Computed values

1. InAl2N3 in P63mc, No. 186: r2SCAN meta-GGA B0 180 GPa
2. Cu6Zn2Ge in Cmcm, No. 63: r2SCAN meta-GGA B0 140 GPa
3. olivine-type CaCoGeO4: r²SCAN+U B0 111 GPa
4. DyCu6O8Cl in Fm-3m, No. 225: r2SCAN meta-GGA B0 159 GPa